Calculated properties

hybrid DFT (HSE06) run on β-gallium(III) oxide (No. 12), vanadium at the Ga position, charge 0, spin 1, on the Ga site with 6 O at a mean 2.00 Å, about Cs symmetry, nucleus: Ga with 6 O at 1.94 to 2.08 Å, 3.05 Å from the atom with the most spin, mean of 2 alike (remark: the isotropic part lacks core polarization) finished: smallest-magnitude principal value of the ⁶⁹Ga hyperfine tensor = 41.4 MHz, ⁶⁹Ga principal hyperfine coupling constant (second largest in magnitude) = 41.5 MHz, ⁶⁹Ga principal hyperfine coupling constant (largest in magnitude) = 44.4 MHz